Simulation summary

formula; symmetry; theory; result
Ta5NbC2N4; Imm2; GGA-PBE; mean interatomic distance between niobium and its 3 nearest neighbouring atoms 2.069 Å
Ta4Nb2N3; C2/m; GGA-PBE; "mean interatomic distance between niobium and its 3 nearest neighbouring atoms 2.175 Å; mean interatomic distance between tantalum and its 3 nearest neighbouring atoms 2.162 Å"